Relaxed structures from a DFT study of the reaction Si-CH3 + CH3OH → Si-OCH3 + CH4 of one molecule with one Si-CH3 bond in organosilicate glass (SiCOH) with one methyl group to each Si (modelled as Si22C22O33H66)

They can include metastable forms, forms that only their symmetry keeps from distorting, and reference structures, such as a clean host or a free molecule. Many lattices were held, and may come from another functional. Learned potentials proposed many of the starting structures, and made any amorphous part.

A cell of the film with the gas or its products, at a minimum along the reaction's path (23 C, 70 H, 34 O and 22 Si atoms), relaxed in r2SCAN+rVV10:
149
Lattice="11.7805 -0.0868 0.4694 -0.0951 12.0112 -0.5051 0.4679 -0.5009 11.1745" pbc="T T T"
O 0.915 10.883 0.109
O 1.06 5.421 0.205
O 10.859 6.984 0.153
C 10.319 0.072 0.519
H 10.69 1.101 0.525
H 7.926 9.311 0.604
Si 2.412 10.487 0.588
Si 2.595 5.262 0.738
O 6.115 6.354 0.837
H 9.904 11.832 1.031
C 8.723 8.706 1.05
H 7.362 11.598 1.08
H 5.228 6.207 1.202
O 3.217 6.707 1.175
H 3.584 0.668 1.335
O 7.353 2.513 1.254
H 10.29 3.554 1.316
H 9.29 5.011 1.394
H 8.248 7.83 1.507
O 2.275 9.163 1.523
C 3.216 11.858 1.503
H 9.195 9.307 1.83
H 2.515 3.053 1.857
H 4.144 11.479 1.938
H 0.796 1.307 2.018
C 9.618 4.131 1.96
C 2.749 4.081 2.144
H 5.325 8.687 2.148
C 6.875 11.703 2.054
Si 2.981 7.903 2.28
H 6.127 0.373 2.418
H 6.494 10.726 2.367
Si 8.147 3.164 2.525
H 3.793 4.091 2.483
H 0.311 2.906 2.627
C 0.126 1.832 2.706
H 2.701 0.246 2.821
H 10.206 4.493 2.811
H 10.879 1.565 2.858
H 6.726 5.116 2.918
C 4.641 8.384 2.95
H 2.117 4.337 2.999
H 0.953 6.799 3.145
H 11.317 8.913 3.124
O 8.623 1.876 3.429
O 9.328 11.419 3.45
C 6.981 4.22 3.496
H 5.111 7.541 3.47
C 1.87 7.211 3.582
H 6.06 3.675 3.73
H 4.565 9.211 3.664
Si 8.123 0.379 3.81
H 9.774 8.401 3.828
C 10.692 8.964 4.022
H 2.391 6.399 4.101
H 1.581 7.944 4.335
Si 0.321 1.246 4.429
H 7.425 4.529 4.448
H 3.481 10.984 4.402
Si 10.353 10.707 4.5
O 11.74 11.556 4.509
H 4.754 0.27 4.654
H 7.679 9.044 4.698
H 11.221 8.454 4.832
O 1.841 1.516 4.94
H 4.207 4.874 5.207
O 7.376 0.44 5.259
H 0.859 4.752 5.28
H 1.514 9.764 5.345
C 4.097 -0.195 5.393
H 6.545 10.036 5.604
C 7.303 9.253 5.706
H 4.626 11.411 5.691
O 11.035 1.918 5.854
O 9.684 10.786 5.995
Si 2.866 0.983 6.083
H 5.645 5.405 6.097
H 6.817 8.344 6.067
O 6.175 2.565 6.246
C 4.665 4.929 6.2
H 8.102 6.209 6.244
C 1.238 4.794 6.308
H 1.889 5.669 6.383
C 1.315 9.484 6.384
H 1.835 3.897 6.484
H 0.24 9.307 6.486
Si 7.235 1.388 6.555
H 1.829 8.54 6.593
O 3.575 2.305 6.701
H 4.042 5.569 6.83
Si 8.678 9.801 6.818
Si 4.872 3.254 6.936
O 8.645 2.032 6.962
O 1.993 0.25 7.246
Si 10.236 2.213 7.234
H 4.981 8.315 7.212
C 8.133 6.092 7.334
O 9.571 8.547 7.324
H 8.261 5.028 7.547
Si 1.87 10.827 7.514
O 10.444 3.786 7.587
H 7.167 6.408 7.739
O 10.965 6.358 7.688
O 6.629 0.494 7.768
Si 11.599 4.871 7.923
Si 9.538 7.073 8.01
O 3.386 10.543 8.036
O 8.12 10.588 8.135
C 5.12 8.312 8.297
H 10.766 0.117 8.396
O 5.109 3.356 8.537
H 6.189 8.201 8.506
C 10.797 1.182 8.636
H 4.607 7.439 8.702
H 1.544 7.549 8.656
O 0.876 10.966 8.777
H 11.824 1.429 8.919
H 2.785 6.297 8.896
H 7.897 3.558 8.99
Si 4.483 9.879 9.028
Si 7.093 -0.336 9.085
O 5.704 10.942 9.203
H 2.307 2.085 9.315
C 2.026 6.906 9.401
H 3.478 0.767 9.462
H 10.153 1.351 9.502
O 12.02 4.684 9.497
O 9.436 7.246 9.622
C 3.143 1.706 9.909
Si 4.525 2.912 9.989
C 8.193 3.504 10.04
H 9.284 3.437 10.083
H 5.787 6.01 10.086
H 2.537 7.54 10.128
O 7.718 0.661 10.187
Si 0.803 5.776 10.189
H 7.356 6.806 10.386
O 11.315 8.935 10.403
H 7.892 4.434 10.532
O 3.817 9.61 10.48
Si 11.981 10.4 10.639
O 4.01 4.289 10.683
C 6.375 6.591 10.807
H 2.767 1.48 10.914
Si 7.362 2.105 10.887
O 5.74 2.279 10.857
Si 10.352 7.718 10.889
H 9.915 -0.472 11.034
H 5.851 7.538 11

A cell of the film with the gas or its products, at a minimum along the reaction's path (23 C, 70 H, 34 O and 22 Si atoms), relaxed in r2SCAN+rVV10:
149
Lattice="11.7805 -0.0868 0.4694 -0.0951 12.0112 -0.5051 0.4679 -0.5009 11.1745" pbc="T T T"
O 0.921 5.48 0.046
O 0.751 10.615 0.192
C 10.371 0.094 0.491
H 10.834 1.084 0.513
H 10.104 3.177 0.526
H 7.719 9.237 0.562
Si 2.334 10.686 0.577
H 9.421 4.795 0.735
Si 2.386 5.554 0.762
H 2.712 1.111 0.869
H 5.377 8.805 0.881
O 7.127 2.525 1.01
C 8.604 8.742 0.972
H 7.176 11.644 0.961
H 9.93 11.876 1
O 2.711 7.109 1.066
C 9.676 3.869 1.259
H 8.263 7.868 1.538
C 2.998 0.346 1.594
H 4.091 0.332 1.621
H 9.083 9.437 1.664
H 5.58 7.287 1.763
C 5.152 8.295 1.824
O 2.603 9.637 1.788
C 6.701 11.817 1.931
H 10.46 4.114 1.977
H 0.711 1.507 2.053
Si 8.179 3.182 2.068
H 2.362 3.493 2.137
Si 3.325 8.207 2.111
H 5.438 4.15 2.241
H 5.97 0.502 2.271
C 2.423 4.569 2.319
H 6.293 10.872 2.299
H 2.639 0.638 2.584
H 5.67 8.825 2.63
H 0.247 3.057 2.779
O 7.418 4.418 2.822
H 3.368 4.756 2.838
H 10.796 1.763 2.898
H 11.143 9.096 2.874
H 1.615 4.851 3.001
O 8.528 1.984 3.122
C 6.032 4.368 3.137
C 11.823 1.898 3.24
O 9.14 11.553 3.356
H 5.742 5.346 3.533
H 11.102 5.839 3.51
Si 7.971 0.543 3.636
H 9.33 5.891 3.66
H 9.693 8.437 3.657
C 10.568 9.074 3.807
H 5.825 3.607 3.901
C 2.924 7.742 3.857
H 1.847 7.599 4
H 3.427 6.813 4.146
H 3.295 11.103 4.06
C 10.258 5.644 4.178
H 4.556 0.413 4.412
Si 10.157 10.774 4.368
H 10.231 4.587 4.455
O 11.545 11.614 4.451
H 3.255 8.52 4.556
H 11.192 8.6 4.572
H 7.424 8.67 4.763
Si 11.95 1.206 4.929
C 3.957 -0.157 5.129
O 7.199 0.771 5.051
O 1.645 1.504 5.093
H 0.56 4.667 5.132
H 10.363 6.253 5.077
H 3.872 4.823 5.181
H 6.552 10.154 5.186
H 1.25 9.715 5.287
H 4.548 11.34 5.303
C 7.054 9.273 5.601
O 10.828 1.947 5.836
O 9.458 10.767 5.848
H 5.306 5.477 6.001
Si 2.802 0.921 6.075
C 0.985 4.803 6.131
H 1.601 5.707 6.109
H 6.308 8.675 6.134
C 4.356 4.954 6.153
H 7.738 6.342 6.189
H 1.63 3.945 6.338
C 0.932 9.526 6.317
O 6.088 2.771 6.386
Si 7.065 1.489 6.484
H 1.082 8.464 6.532
O 3.519 2.235 6.701
Si 8.456 9.795 6.689
H 3.713 5.589 6.767
H 11.638 9.637 6.846
O 8.49 1.96 7.039
Si 4.674 3.336 6.97
Si 10.077 2.201 7.248
C 7.913 6.065 7.235
O 9.328 8.531 7.201
O 2.129 0.088 7.3
H 8.163 5.001 7.252
O 6.388 0.43 7.516
Si 1.834 10.632 7.475
O 10.252 3.777 7.601
O 10.741 6.367 7.636
Si 11.409 4.889 7.822
H 6.983 6.208 7.792
H 5.09 7.706 7.751
O 3.298 10.009 7.841
Si 9.297 7.073 7.921
O 7.926 10.615 7.998
H 10.599 0.094 8.391
H 1.348 7.571 8.454
C 10.723 1.159 8.609
O 4.773 3.569 8.572
H 11.785 1.344 8.796
H 7.396 3.682 8.802
C 5.233 8.091 8.766
Si 6.851 -0.335 8.875
H 2.698 6.486 8.85
H 6.309 8.186 8.949
O 1.008 10.872 8.852
Si 4.389 9.716 9.011
O 5.483 10.922 8.995
H 1.953 2.717 9.249
C 1.84 7.028 9.267
O 11.936 4.716 9.36
H 2.789 1.182 9.512
H 10.172 1.377 9.528
H 4.846 7.339 9.461
O 9.182 7.291 9.53
C 7.743 3.602 9.833
H 8.836 3.578 9.818
O 7.423 0.73 9.941
C 2.641 2.187 9.916
Si 4.221 3.126 10.039
Si 0.663 5.842 10.043
H 2.221 7.757 9.985
O 11.125 8.962 10.248
H 7.435 4.517 10.355
O 3.672 9.719 10.46
Si 11.94 10.319 10.624
Si 7.024 2.134 10.676
O 5.396 2.248 10.753
Si 10.164 7.747 10.755
H 2.135 2.103 10.885
O 3.987 4.493 10.901
H 9.969 -0.371 11.002
O 11.145 6.505 11.155

A cell of the film after the reaction, with the volatile product taken out (22 C, 66 H, 34 O and 22 Si atoms), relaxed in r2SCAN+rVV10:
144
Lattice="11.7805 -0.0868 0.4694 -0.0951 12.0112 -0.5051 0.4679 -0.5009 11.1745" pbc="T T T"
O 0.98 5.434 -0.147
O 0.718 10.714 0.206
C 10.29 0.092 0.43
H 10.723 1.097 0.437
Si 2.403 5.521 0.644
Si 2.296 10.714 0.612
H 7.745 9.06 0.656
H 5.321 8.849 0.822
H 9.831 11.886 0.935
H 2.893 1.117 1.027
O 7.304 2.564 1.048
H 9.476 4.89 1.013
O 2.699 7.074 0.99
C 8.661 8.573 1.005
H 7.247 11.605 0.976
H 10.396 3.381 1.093
H 8.369 7.667 1.546
C 3.029 0.306 1.747
C 9.731 4.042 1.656
H 5.569 7.329 1.691
H 9.149 9.252 1.707
C 5.109 8.322 1.759
O 2.514 9.583 1.758
H 4.107 0.179 1.883
C 6.731 11.819 1.917
H 0.689 1.344 2.021
H 2.304 3.445 1.998
Si 3.286 8.173 2.049
H 5.446 4.184 2.097
H 6.048 0.543 2.2
Si 8.204 3.208 2.241
C 2.366 4.52 2.191
H 6.255 10.901 2.273
H 10.299 4.44 2.503
H 5.608 8.86 2.572
H 2.607 0.604 2.709
H 0.244 2.932 2.677
H 3.282 4.694 2.764
H 1.524 4.802 2.829
H 10.782 1.633 2.858
O 7.319 4.357 2.996
H 11.11 8.963 3
C 5.901 4.326 3.085
C 11.811 1.775 3.189
O 8.536 1.959 3.239
O 9.145 11.486 3.356
H 5.571 5.284 3.498
Si 7.981 0.492 3.673
H 5.562 3.524 3.756
C 2.906 7.68 3.791
H 9.629 8.38 3.788
H 1.83 7.545 3.941
C 10.523 8.994 3.925
H 3.405 6.744 4.064
H 3.303 11.066 4.14
Si 10.146 10.731 4.405
H 4.566 0.374 4.484
H 3.248 8.448 4.494
O 11.545 11.554 4.468
H 11.122 8.537 4.719
H 7.353 8.732 4.776
Si 11.935 1.15 4.903
H 0.309 4.896 4.862
O 7.203 0.658 5.094
O 1.63 1.487 5.062
C 3.946 -0.173 5.2
H 3.858 4.841 5.226
H 6.493 10.215 5.219
H 1.235 9.771 5.278
H 4.516 11.346 5.411
C 6.998 9.331 5.623
O 10.806 1.905 5.788
C 0.86 4.908 5.811
H 1.531 5.771 5.795
H 1.463 3.996 5.86
O 9.431 10.799 5.876
Si 2.764 0.927 6.085
H 5.221 5.536 6.128
C 4.302 4.948 6.22
H 7.66 6.365 6.194
H 6.259 8.731 6.163
O 6.034 2.73 6.258
C 1.01 9.492 6.312
Si 7.049 1.489 6.466
H 1.32 8.454 6.458
O 3.468 2.248 6.71
Si 8.412 9.835 6.704
H 3.596 5.505 6.843
H 11.703 9.446 6.908
O 8.464 2.03 6.986
Si 4.673 3.303 6.953
Si 10.06 2.232 7.188
H 8.111 5.021 7.241
C 7.865 6.085 7.234
O 9.275 8.558 7.19
O 2.05 0.117 7.3
O 10.262 3.816 7.487
O 10.705 6.406 7.548
Si 1.825 10.657 7.482
O 6.389 0.505 7.579
Si 11.416 4.942 7.643
H 6.951 6.23 7.818
H 5.046 7.789 7.803
Si 9.265 7.091 7.888
O 3.321 10.128 7.87
O 7.897 10.644 8.024
H 10.551 0.158 8.405
H 1.369 7.676 8.415
C 10.697 1.228 8.582
O 4.902 3.458 8.553
H 11.769 1.398 8.734
H 2.765 6.642 8.78
C 5.244 8.2 8.798
O 0.961 10.855 8.838
Si 6.867 -0.268 8.927
H 7.574 3.722 8.851
H 6.329 8.306 8.917
O 12.08 4.752 9.123
Si 4.394 9.821 9.053
O 5.486 11.032 9.077
C 1.871 7.112 9.205
H 2.111 2.505 9.254
H 10.176 1.491 9.506
O 9.18 7.303 9.499
H 4.903 7.461 9.531
H 3.048 1.047 9.601
C 7.904 3.647 9.888
H 8.999 3.625 9.893
Si 0.73 5.834 9.876
O 7.515 0.775 9.973
C 2.825 2.059 9.954
Si 4.349 3.089 10.039
H 2.196 7.814 9.976
O 11.131 8.939 10.3
H 7.588 4.564 10.402
O 3.643 9.803 10.483
Si 11.903 10.334 10.624
Si 7.173 2.184 10.727
Si 10.186 7.684 10.727
O 5.549 2.319 10.828
O 4.052 4.491 10.823
H 9.905 -0.412 10.919
H 2.319 1.984 10.922
O 11.174 6.414 11

A cell of the film after the reaction, with the volatile product taken out (22 C, 66 H, 34 O and 22 Si atoms), relaxed in r2SCAN+rVV10:
144
Lattice="11.7805 -0.0868 0.4694 -0.0951 12.0112 -0.5051 0.4679 -0.5009 11.1745" pbc="T T T"
O 0.927 5.449 -0.099
O 0.728 10.652 0.185
C 10.338 0.113 0.432
H 10.782 1.113 0.433
Si 2.322 10.693 0.534
Si 2.406 5.56 0.589
H 7.782 9.242 0.616
H 2.65 1.109 0.792
H 10.088 3.342 0.855
H 5.395 8.649 0.86
H 7.126 11.618 0.928
O 7.045 2.544 1.048
H 9.25 4.894 0.979
O 2.659 7.115 0.966
C 8.666 8.717 0.993
H 9.983 -0.098 1.446
C 3.003 0.361 1.507
H 4.095 0.375 1.458
C 9.516 3.987 1.532
H 8.316 7.834 1.538
H 9.169 9.383 1.695
O 2.612 9.64 1.736
H 5.507 7.174 1.829
C 5.117 8.2 1.819
H 2.407 3.431 1.851
C 6.657 11.742 1.909
H 0.627 1.347 1.981
Si 3.278 8.178 2.046
C 2.574 4.488 2.079
Si 8.013 3.15 2.196
H 6.264 10.776 2.238
H 5.915 0.422 2.287
H 10.198 4.284 2.336
H 2.701 0.666 2.513
H 3.603 4.571 2.451
H 5.623 8.753 2.617
H 0.33 2.958 2.66
H 10.759 1.775 2.833
H 1.896 4.774 2.89
O 7.081 4.218 3.011
H 11.117 8.935 2.974
C 11.799 1.824 3.159
O 8.452 1.904 3.159
O 9.112 11.454 3.307
Si 7.928 0.437 3.631
H 9.615 8.372 3.734
H 8.508 5.55 3.768
C 2.812 7.7 3.771
H 1.724 7.634 3.887
C 10.512 8.978 3.887
H 3.24 6.729 4.041
H 3.249 11.075 4.029
C 7.583 5.033 4.062
H 6.823 5.785 4.294
H 4.513 0.38 4.364
Si 10.123 10.716 4.357
O 11.507 11.563 4.406
H 3.183 8.435 4.495
H 11.087 8.52 4.699
H 7.322 8.707 4.758
Si 11.902 1.159 4.861
H 4.148 4.768 4.896
H 0.338 4.861 4.942
O 1.592 1.482 5.029
H 7.773 4.437 4.961
C 3.909 -0.176 5.087
O 7.185 0.601 5.071
H 6.49 10.218 5.158
H 1.205 9.74 5.267
H 4.495 11.328 5.272
C 6.969 9.332 5.588
O 10.772 1.906 5.753
O 9.417 10.768 5.833
C 0.839 4.903 5.917
H 1.475 5.793 5.92
Si 2.759 0.923 6.013
H 1.473 4.015 6.003
C 4.369 4.924 5.957
H 5.266 5.545 6.034
H 6.207 8.764 6.131
O 6.06 2.717 6.194
C 0.9 9.552 6.301
Si 7.024 1.446 6.432
H 3.54 5.473 6.409
H 7.336 6.528 6.457
H 1.051 8.49 6.513
O 3.483 2.251 6.6
Si 8.383 9.83 6.673
Si 4.676 3.326 6.806
H 11.607 9.666 6.843
O 8.444 1.954 6.975
H 8.069 5.071 7.147
Si 10.033 2.198 7.165
O 9.217 8.543 7.183
O 2.088 0.116 7.257
C 7.761 6.096 7.368
Si 1.815 10.663 7.444
O 6.322 0.491 7.543
O 10.194 3.786 7.476
O 10.619 6.379 7.563
Si 11.332 4.919 7.694
H 5.044 7.726 7.698
O 3.293 10.057 7.785
Si 9.204 7.099 7.929
O 7.878 10.669 7.978
H 6.97 6.054 8.121
H 10.576 0.122 8.35
O 4.845 3.581 8.401
H 1.325 7.594 8.36
C 10.699 1.192 8.544
H 11.765 1.384 8.708
H 2.682 6.499 8.705
C 5.22 8.128 8.7
H 7.558 3.683 8.825
H 6.301 8.238 8.841
O 1.009 10.894 8.835
Si 6.809 -0.287 8.887
Si 4.365 9.743 8.968
O 5.448 10.96 9.013
H 1.997 2.708 9.084
C 1.831 7.029 9.149
O 11.922 4.728 9.206
H 2.886 1.213 9.396
H 4.868 7.38 9.419
H 10.165 1.428 9.469
O 9.161 7.342 9.534
C 2.702 2.224 9.768
Si 4.26 3.199 9.873
H 8.944 3.545 9.91
C 7.852 3.609 9.873
Si 0.663 5.827 9.913
H 2.221 7.739 9.88
O 7.404 0.76 9.96
O 11.139 8.971 10.233
H 7.554 4.541 10.369
O 3.617 9.702 10.399
Si 11.932 10.344 10.602
H 2.201 2.151 10.74
Si 7.029 2.179 10.684
O 5.41 2.357 10.662
O 3.992 4.607 10.658
Si 10.185 7.75 10.735
H 9.945 -0.383 10.93
O 11.155 6.479 11.059

A cell of the film after the gas was taken out (22 C, 66 H, 33 O and 22 Si atoms), relaxed in r2SCAN+rVV10:
143
Lattice="11.7805 -0.0868 0.4694 -0.0951 12.0112 -0.5051 0.4679 -0.5009 11.1745" pbc="T T T"
O 1.128 5.535 -0.044
O 0.909 10.728 0.214
C 10.517 0.188 0.476
H 10.961 1.187 0.489
H 7.966 9.32 0.644
Si 2.493 10.786 0.594
Si 2.599 5.648 0.658
H 5.534 8.893 0.845
H 2.863 1.207 0.882
O 2.846 7.204 1.031
C 8.845 8.785 1.017
H 7.302 11.685 1.025
O 7.254 2.703 1.148
H 10.276 3.564 1.058
H 9.358 5.07 1.155
H 10.161 -0.034 1.488
C 3.17 0.445 1.603
H 4.264 0.433 1.599
H 8.488 7.903 1.559
C 9.658 4.18 1.72
H 5.708 7.339 1.667
H 9.355 9.442 1.724
C 5.308 8.355 1.772
O 2.766 9.726 1.796
H 2.592 3.529 1.945
H 0.838 1.515 2.032
C 6.831 11.845 2
Si 3.481 8.284 2.082
C 2.752 4.589 2.161
H 6.393 10.903 2.341
H 6.121 0.558 2.357
Si 8.181 3.276 2.368
H 10.3 4.521 2.54
H 3.775 4.686 2.546
H 2.836 0.743 2.6
H 5.849 8.84 2.59
C 0.201 2.035 2.749
H 0.462 3.096 2.742
H 10.945 1.859 2.886
H 6.838 5.273 2.908
H 2.064 4.884 2.959
H 11.325 9.032 3.027
O 8.672 1.966 3.227
C 7.13 4.36 3.441
O 9.294 11.51 3.377
Si 8.127 0.514 3.713
H 6.218 3.837 3.746
C 3.1 7.797 3.826
H 9.837 8.45 3.8
C 10.73 9.065 3.947
H 2.021 7.683 3.98
H 3.581 6.849 4.085
H 3.478 11.179 4.108
H 4.725 0.499 4.441
Si 0.319 1.344 4.441
H 7.657 4.652 4.356
Si 10.334 10.8 4.419
O 11.712 11.659 4.434
H 3.462 8.552 4.533
H 11.32 8.606 4.747
H 7.54 8.873 4.823
H 4.119 4.851 5.036
H 0.606 4.95 4.997
O 1.793 1.579 5.075
C 4.123 -0.06 5.165
O 7.398 0.695 5.16
H 1.44 9.853 5.303
H 6.67 10.334 5.308
H 4.712 11.46 5.359
C 7.188 9.448 5.688
O 10.971 1.983 5.818
H 5.509 5.553 5.886
O 9.652 10.868 5.907
C 1.092 4.981 5.98
C 4.563 5.019 6.022
H 1.75 5.856 5.996
Si 2.951 1.03 6.076
H 1.706 4.081 6.078
H 6.463 8.829 6.224
O 6.242 2.795 6.269
H 7.765 6.522 6.287
C 1.17 9.618 6.337
Si 7.234 1.547 6.517
H 1.407 8.567 6.519
H 3.887 5.66 6.593
O 3.661 2.361 6.675
Si 8.615 9.941 6.757
Si 4.869 3.423 6.884
H 11.867 9.648 6.905
O 8.648 2.082 7.045
Si 10.242 2.303 7.229
H 8.309 5.121 7.218
O 2.272 0.219 7.312
C 8.029 6.175 7.292
O 9.448 8.649 7.258
O 10.427 3.891 7.519
Si 2.026 10.762 7.497
O 6.553 0.597 7.647
O 10.868 6.482 7.592
Si 11.57 5.017 7.738
H 5.206 7.832 7.768
H 7.138 6.247 7.921
Si 9.436 7.178 7.945
O 3.517 10.206 7.866
O 8.123 10.784 8.066
H 10.767 0.236 8.437
H 1.522 7.691 8.426
O 5.045 3.678 8.477
C 10.901 1.306 8.617
H 11.97 1.489 8.771
O 0.364 4.912 8.787
H 2.889 6.609 8.771
C 5.411 8.233 8.766
H 7.79 3.767 8.891
H 6.496 8.329 8.882
O 1.184 10.97 8.867
Si 7.047 -0.181 8.987
Si 4.581 9.86 9.047
O 5.688 11.055 9.107
H 2.22 2.77 9.162
C 2.034 7.131 9.215
H 3.123 1.285 9.481
H 10.377 1.56 9.543
H 5.066 7.491 9.494
O 9.36 7.372 9.559
C 2.928 2.296 9.85
C 8.074 3.715 9.944
H 2.418 7.846 9.946
Si 4.476 3.287 9.953
H 9.166 3.666 9.995
Si 0.87 5.92 9.971
O 7.634 0.863 10.069
O 11.309 9.049 10.261
H 7.761 4.655 10.415
O 3.825 9.815 10.474
Si 12.106 10.42 10.634
O 5.636 2.461 10.739
O 4.198 4.691 10.744
H 2.424 2.221 10.82
Si 7.258 2.292 10.778
Si 10.369 7.817 10.764
H 10.123 -0.298 10.976
O 11.357 6.565 11.111

A cell of the film with the gas or its products, at a minimum along the reaction's path (23 C, 70 H, 34 O and 22 Si atoms), relaxed in r2SCAN+rVV10:
149
Lattice="11.7805 -0.0868 0.4694 -0.0951 12.0112 -0.5051 0.4679 -0.5009 11.1745" pbc="T T T"
O 1.122 5.906 0.315
H 9.846 3.448 0.393
O 10.771 7.368 0.402
O 0.987 10.719 0.359
Si 2.742 5.86 0.565
H 11.443 1.478 0.722
H 9.251 5.081 0.724
H 7.482 9.075 0.735
Si 2.54 10.974 0.792
C 10.847 0.572 0.872
O 3.281 7.345 0.939
O 6.753 3.083 1.026
H 7.23 11.509 1.038
C 9.468 4.109 1.179
C 8.414 8.751 1.208
H 2.481 1.378 1.293
H 2.949 3.596 1.516
H 8.216 7.806 1.728
H 10.637 0.481 1.942
H 10.286 4.266 1.892
C 3.158 4.615 1.855
O 2.943 9.822 1.856
C 2.899 0.641 1.987
H 8.69 9.501 1.953
C 6.733 11.77 1.979
H 3.971 0.849 2.06
Si 7.994 3.423 2.063
H 4.23 4.662 2.082
H 5.978 0.398 2.226
H 5.711 8.366 2.237
Si 3.271 8.285 2.286
H 0.715 2.25 2.416
H 6.352 10.852 2.436
O 8.465 2.035 2.805
H 2.608 4.766 2.785
H 0.98 7.587 2.796
H 6.975 5.519 2.877
H 2.462 0.795 2.973
C 4.966 8.221 3.027
H 11.129 9.374 2.985
C 0.212 2.603 3.317
C 7.381 4.612 3.341
C 1.911 7.647 3.371
H 0.555 3.623 3.522
H 5.165 7.252 3.501
Si 7.982 0.689 3.569
H 10.918 2.56 3.573
H 2.143 6.642 3.736
H 9.701 8.755 3.832
H 5.122 8.998 3.781
C 10.598 9.37 3.944
O 9.286 -0.206 3.954
H 6.6 4.173 3.967
H 8.197 4.913 4.008
H 1.728 8.275 4.244
H 3.25 10.709 4.245
H 4.38 3.381 4.271
Si 10.216 11.083 4.49
H 4.742 -0.226 4.652
H 11.24 8.884 4.684
Si 0.478 1.529 4.786
C 3.91 11.354 4.833
H 4.695 5.002 4.927
O 11.689 -0.068 5.025
O 7.237 1.1 4.958
H 7.579 8.932 5.033
C 4.178 4.057 5.112
H 3.102 4.228 5.132
O 2.053 1.416 5.176
H 1.446 9.775 5.506
H 6.664 10.358 5.541
H 1.077 5.16 5.633
H 3.289 6.843 5.595
H 4.449 10.741 5.564
H 4.226 8.34 5.789
C 7.229 9.494 5.908
O 9.565 11.08 5.996
Si 3.067 0.664 6.206
C 3.93 7.41 6.279
Si 7.379 1.774 6.417
H 7.945 6.716 6.37
O 11.501 2.114 6.508
O 6.408 3.063 6.488
H 6.548 8.836 6.457
C 1.041 9.565 6.5
Si 4.793 3.226 6.626
O 5.124 6.696 6.589
O 8.884 2.249 6.716
C 1.273 4.948 6.69
H 1.119 8.492 6.689
O 4.094 1.773 6.792
H 1.582 3.902 6.773
H 11.756 9.725 6.947
Si 8.653 10.086 6.925
H 2.103 5.577 7.02
H 4.911 5.988 7.219
H 3.364 7.672 7.177
H 8.378 5.356 7.406
C 8.14 6.421 7.406
O 9.597 8.873 7.447
O 2.223 0.081 7.469
O 6.859 0.703 7.501
Si 10.288 2.458 7.51
Si 1.896 10.655 7.706
O 10.951 6.636 7.801
O 10.408 4.045 7.855
O 4.534 4.02 8.035
H 7.21 6.564 7.959
Si 9.53 7.387 8.116
O 3.342 10.036 8.127
Si 11.547 5.16 8.161
O 8.141 10.907 8.25
H 5.668 8.041 8.277
H 7.494 3.897 8.666
H 1.235 7.962 8.737
H 10.52 0.371 8.758
O 5.555 11.254 8.782
Si 7.03 -0.027 8.931
C 10.489 1.434 9.015
O 1.006 10.941 9.028
H 1.768 3.111 9.119
H 2.654 6.946 9.067
H 2.684 1.594 9.208
Si 4.561 10.042 9.206
C 5.476 8.453 9.27
H 11.45 1.687 9.476
C 1.792 7.443 9.521
C 2.577 2.59 9.641
Si 4.14 3.556 9.565
C 7.759 3.909 9.728
O 9.421 7.538 9.734
H 9.7 1.578 9.754
H 8.846 3.904 9.808
O 11.901 5.072 9.753
H 4.923 7.7 9.843
H 6.443 8.604 9.765
O 7.387 1.053 10.081
H 7.401 4.865 10.133
H 2.171 8.19 10.223
O 5.318 2.686 10.285
O 3.964 4.976 10.345
Si 0.716 6.218 10.377
Si 6.913 2.534 10.602
H 2.259 2.481 10.685
O 3.96 10.37 10.666
O 11.013 9.371 10.782
Si 12.083 10.581 10.936
Si 10.177 8.017 11.096
H 10.361 0.21 11.529
